Fe2CuAl2 in I4/mmm / r2SCAN / heat of formation: -0.22 eV atom⁻¹
InTa3N6 in C2/m, treated as non-magnetic / r2SCAN / heat of formation: -0.95 eV atom⁻¹
SrRu2SiBi2 in Cm / r2SCAN / heat of formation: -0.50 eV atom⁻¹
Sc2GaN3 in Pmn21 / r2SCAN / heat of formation: -1.62 eV atom⁻¹
NaCr5C9Se8 in C2/m / LDA / heat of formation: -0.27 eV atom⁻¹
BaGa3SbO5 in Cm / r2SCAN / heat of formation: -1.94 eV atom⁻¹
Ir2S3 in Pbcn, treated as non-magnetic / r2SCAN+rVV10 / heat of formation: -0.52 eV atom⁻¹; vs lab value: Ir2S3 (Pbcn): formation enthalpy = -244.5 kJ/mol, or -0.5068 eV/atom (298 K)
V5MoO12 in I41md / r2SCAN+U / heat of formation: -2.38 eV atom⁻¹
Ba3CeNi2O9 in P63/mmc / HSE06 / heat of formation: -2.21 eV atom⁻¹
Nb3Mo2C in C2/m / r2SCAN / heat of formation: -0.21 eV atom⁻¹
Mn2WO5 in Pbca / r2SCAN+U / heat of formation: -2.17 eV atom⁻¹
Ti2AuGa in P42/mmc / r2SCAN / heat of formation: -0.37 eV atom⁻¹